DFT results

[transition-state theory on rev-vdW-DF2//r2SCAN+rVV10] hydroxylated rutile SnO2(110) (4.7 terminal and 4.7 bridging OH per nm²), reaction O-H* + Hf(NMe2)4 → O-Hf(NMe2)3* + HNMe2 (Hf(NMe2)4 = tetrakis(dimethylamido)hafnium) at a full inhibitor layer of (dimethylamino)trimethylsilane (bound by SiMe3(NMe2) + H* → SiC3H9* + C2H7N; 2.3 per nm²), cell footprint 1.29 nm², gas pressure set to 10 Pa (remark: not checked against measurements; a product has no bond to the surface, and might desorb; a surface atom is drawn up, over an unknown barrier; from a constrained structure, not a true saddle; may be too low, as electrons probably enter the slab's coarsely sampled conduction band; sensitive to the slab's thickness; with estimated vibrations): log10 of the net turnover frequency in s⁻¹ at 250 °C, neglecting competing reactions = -26.0, log10 of the net turnover frequency in s⁻¹ at 350 °C, neglecting competing reactions = -22.7
[HSE06-D3(BJ)//r2SCAN+rVV10] model native oxide of Mo: a-MoO3, 4.1 OH nm⁻², reaction O-[C3H9Si]* + MoCl5 → O-MoCl4* + [C3H9Si]Cl at a full inhibitor layer of (dimethylamino)trimethylsilane (bound by SiMe3(NMe2) + H* → SiC3H9* + C2H7N; 2.7 per nm²), 1.46 nm² periodic slab model (remark: not checked against measurements; an unconfirmed saddle; one patch of a glass that a learned potential made): ΔETS (vs. separated reactants) = 1.98 eV, activation barrier relative to the adsorbed state = 2.33 eV
[transition-state theory on r2SCAN+rVV10] clean Ir(111) surface, MoCl5 adsorbed on a full inhibitor layer of aniline (bound by aniline → aniline*; 1.3 per nm²), less one molecule per cell,, cell footprint 1.59 nm², gas pressure set to 10 Pa (remark: not checked against measurements; with estimated vibrations): log10 of the equilibrium fractional coverage by the intact molecule at 400 °C, ignoring reactions = 0.0
[RPBE//r2SCAN+rVV10] TiN(111), with a full layer of O in the places of the next N, and H on one O in three, reaction Mo(PhEt)2 → MoC8H10(H)* + C8H10* (addition of the surface's O-H to its PhEt ligand and its Mo, with what it took from the surface in brackets, in which further bonds part too; Mo(PhEt)2 = bis(ethylbenzene)molybdenum), 1.62 nm² cell (remark: r2SCAN+rVV10 missed its lab check on barriers): activation barrier relative to the adsorbed state = 2.40 eV, ΔETS (vs. separated reactants) = 2.71 eV
[transition-state theory on rev-vdW-DF2//r2SCAN+rVV10] clean Ru(0001) surface, reaction RuO4 → RuO3* + O* at a full inhibitor layer of 3-hexyne (bound by hexyne → C6H9* + ½ H2; 3.2 per nm²), cell footprint 1.57 nm², gas pressure set to 10 Pa (remark: not checked against measurements; from a constrained structure, not a true saddle; its electronic state is in doubt; the adsorbed precursor is ionized, so this holds only at about one per cell; the top may be a constrained point on the way into the layer; with estimated vibrations): activation energy for reaction out of the adsorbed state from the Arrhenius equation at 250 °C = 0.28 eV
[r2SCAN+rVV10] clean Cu(111) surface, reaction HfCp2Me2 → HfC11H13* + CH3* (HfCp2Me2 = bis(cyclopentadienyl)dimethylhafnium) at a full inhibitor layer of butanethiol (bound by BuSH → C4H9S* + ½ H2; 6.1 per nm²), less one molecule per cell,, 1.48 nm² periodic slab model (remark: not checked against measurements; a surface atom is drawn up, over an unknown barrier; from a constrained structure, not a true saddle; the inhibitors move aside, over an unknown barrier): ΔETS (vs. separated reactants) = 4.89 eV, activation barrier relative to the adsorbed state = 5.52 eV, inhibitor-induced shift in transition-state energy (inhibited minus uninhibited surface, each at its best site) = 5.22 eV
[transition-state theory on ωB97M-V//r2SCAN+rVV10] a-SiO2 slab with 4.1 surface OH per nm², reaction Ru(tmm)(CO)3 → Ru(tmm)(CO)2* + CO (Ru(tmm)(CO)3 = tricarbonyl(trimethylenemethane)ruthenium) at a full inhibitor layer of phenylphosphonic acid (bound by PhPO3H2 + OH* → PC6H6O3* + H2O; 3.4 per nm²), cell footprint 1.45 nm², gas pressure set to 10 Pa (remark: not checked against measurements; from a constrained structure, not a true saddle; one patch of a glass that a learned potential made; the slab has a lower form; with estimated vibrations): log10 of the surface reaction rate constant relative to the adsorbed state, k in s⁻¹, T = 250 °C = -43.2
[rev-vdW-DF2//r2SCAN+rVV10] m-HfO2(-111) with surface hydroxyls present as bridging OH (2.3 nm⁻²) and terminal OH (2.3 nm⁻²), reaction RuCp2 → Ru(C5H5)* + C5H5* (RuCp2 = bis(cyclopentadienyl)ruthenium), 1.31 nm² periodic slab model (remark: not checked against measurements): reaction energy to the adsorbed products relative to the separated reactants (annealed surface) = 1.03 eV
[rev-vdW-DF2//r2SCAN+rVV10] bare W(110), reaction [C4H9S]* + Zr(NMe2)4 → NMe2* + [C4H9S]Zr(NMe2)3 (Zr(NMe2)4 = tetrakis(dimethylamido)zirconium) at a full inhibitor layer of butanethiol (bound by BuSH → C4H9S* + ½ H2; 6.1 per nm²), 1.48 nm² cell (remark: not checked against measurements; an inhibitor lifts off the surface, over an unknown barrier; from a constrained structure, not a true saddle): ΔETS (vs. separated reactants) = 7.79 eV, activation barrier relative to the adsorbed state = 8.21 eV
[optB88-vdW//r2SCAN+rVV10] a-Al2O3 slab with 7.2 surface OH per nm², reaction O-[C4H12NSi]* + MoO2(acac)2 → O-MoO(acac)2(O[C4H12NSi])* (MoO2(acac)2 = bis(acetylacetonato)dioxomolybdenum) at a full inhibitor layer of bis(dimethylamino)dimethylsilane (bound by SiMe2(NMe2)2 + H* → SiC4H12N* + C2H7N; 1.8 per nm²), 1.11 nm² periodic slab model (remark: not checked against measurements; crowded by its periodic images; one patch of a glass that a learned potential made; the slab has a lower form): activation barrier relative to the adsorbed state = 2.52 eV
[transition-state theory on optB88-vdW//r2SCAN+rVV10] bare cubic TaN(100), distorted, MoO2Cl2 adsorbed on a full inhibitor layer of acetic acid (bound by AcOH → C2H3O2* + ½ H2; 5.2 per nm²), less one molecule per cell,, 1.54 nm² cell, gas at 10 Pa (remark: not checked against measurements; its electronic state is in doubt; the ideal slab's distortion is peculiar to this cell; with estimated vibrations): log10 of the equilibrium fractional coverage by the intact molecule at 400 °C, ignoring reactions = 0.0
[transition-state theory on optB88-vdW//r2SCAN+rVV10] Si(110), with one H on each top Si atom, reaction Si-H* + Si3H8 → Si-SiH2(SiH3)* + SiH4, 1.25 nm² cell, gas at 10 Pa (remark: r2SCAN+rVV10 missed its lab check on sticking probabilities; with estimated vibrations): log10 of the surface reaction rate constant relative to the adsorbed state, k in s⁻¹, T = 250 °C = -12.0
[optB88-vdW//r2SCAN+rVV10] amorphous Ta2O5 with 4.7 OH per nm², carrying the product of O-H* + Ru(EtCp)(dmpd) → O-Ru(EtCp)* + Hdmpd, reaction Ru(EtCp)* + H2 → RuH* + EtCpH, 1.27 nm² cell (remark: not checked against measurements; from a constrained structure, not a true saddle; one patch of a glass that a learned potential made; the precursor's own reaction is doubtful; the slab has a lower form): ΔETS (vs. separated reactants) = 0.42 eV
[transition-state theory on r2SCAN+rVV10] clean Co(0001) surface, reaction MoCl5 → MoCl4* + Cl* at a full inhibitor layer of butylphosphonic acid (bound by BuPO3H2 → PC4H10O3* + ½ H2; 5.4 per nm²), cell footprint 1.47 nm², gas pressure set to 10 Pa (remark: not checked against measurements; a surface atom is drawn up, over an unknown barrier; an upper limit; from a constrained structure, not a true saddle; the adsorbed precursor is ionized, so this holds only at about one per cell; the true top may be higher; with estimated vibrations): activation energy for reaction out of the adsorbed state from the Arrhenius equation at 400 °C = 3.13 eV, log10 of the attempt frequency for reaction from the adsorbed state in s⁻¹ at 400 °C = 12.1, log10 of the surface reaction rate constant relative to the adsorbed state, k in s⁻¹, T = 400 °C = -11.3
[optB88-vdW//r2SCAN+rVV10] clean (110) surface of NiAl, (cyclopentadienyl)tris(dimethylamido)hafnium adsorbed, 0.92 nm² periodic slab model (remark: not checked against measurements; crowded by its periodic images): energy change on adsorption of the intact molecule (negative if bound) = -1.45 eV
[transition-state theory on optB88-vdW//r2SCAN+rVV10] OH-terminated wz-CoO(0001), 5.7 bridge-bonded OH per nm², a model for cobalt's native oxide, MoO2Cl2 adsorbed on a full inhibitor layer of 3-hexyne (bound by hexyne + H* → C6H11*; 2.8 per nm²), less one molecule per cell,, 1.40 nm² periodic slab model (remark: not checked against measurements; this method nearly closes the oxide's gap; with estimated vibrations): Arrhenius desorption activation energy of the intact molecule at 400 °C = 2.12 eV, log10 k_des (k_des in s⁻¹) for desorption of the intact molecule at 250 °C = -2.7, log10 k_des (k_des in s⁻¹) for desorption of the intact molecule at 400 °C = 1.8, log10 k_des (k_des in s⁻¹) for desorption of the intact molecule at 550 °C = 4.7
[rev-vdW-DF2//r2SCAN+rVV10] clean Pt(111) surface, reaction C4H7O* + H2O → butanal + OH* at a full inhibitor layer of butanal (bound by butanal → C4H7O* + ½ H2; 5.4 per nm²), 1.67 nm² periodic slab model (remark: r2SCAN+rVV10 missed its lab check on layers' densities and losses): activation barrier relative to the adsorbed state = 1.63 eV, ΔETS (vs. separated reactants) = 1.55 eV, ΔEr for forming the adsorbed products from the non-interacting reactants = 0.98 eV
[optB88-vdW//r2SCAN+rVV10] bare Rh(111), reaction HfCl4 → HfCl3* + Cl* at a full inhibitor layer of butanethiol (bound by BuSH → C4H9S* + ½ H2; 7.0 per nm²), 0.99 nm² cell (remark: not checked against measurements; a surface atom is drawn up, over an unknown barrier; its electronic state is in doubt; r2SCAN+rVV10's magnetism here may be an artefact; the top may be a constrained point on the way into the layer): ΔETS (vs. separated reactants) = 4.86 eV, inhibitor-induced shift in transition-state energy (inhibited minus uninhibited surface, each at its best site) = 6.76 eV
[transition-state theory on r2SCAN+rVV10] (0001) face of beta-Si3N4 carrying 6.0 silicon-hydrogen bonds and 6.0 NH groups per square nanometre, reaction Si-H* + Ru(EtCp)2 → Si-Ru(EtCp)* + EtCpH (Ru(EtCp)2 = bis(ethylcyclopentadienyl)ruthenium), cell footprint 1.50 nm², gas pressure set to 10 Pa (remark: this method missed its lab check on sticking probabilities): activation energy for reaction out of the adsorbed state from the Arrhenius equation at 250 °C = 2.63 eV, log10 of the attempt frequency for reaction from the adsorbed state in s⁻¹ at 250 °C = 12.6, log10 of the surface reaction rate constant relative to the adsorbed state, k in s⁻¹, T = 250 °C = -12.8, log10 of the rate constant of the reverse reaction in s⁻¹ at 250 °C = 8.7, log10 of the reactive uptake coefficient at 250 °C = -24.0
[r2SCAN+rVV10] wurtzite-phase ZnO(0001) hydroxylated to a coverage of 5.6 bridge-bonded OH per nm², reaction O-[C3H9Si]* + MoO2Cl2 → O-MoOCl2(O[C3H9Si])* at a full inhibitor layer of (dimethylamino)trimethylsilane (bound by SiMe3(NMe2) + H* → SiC3H9* + C2H7N; 2.8 per nm²), 1.44 nm² periodic slab model (remark: not checked against measurements; other bonds change too; the polar slab has an unscreened field): ΔEr for forming the adsorbed products from the non-interacting reactants = -1.45 eV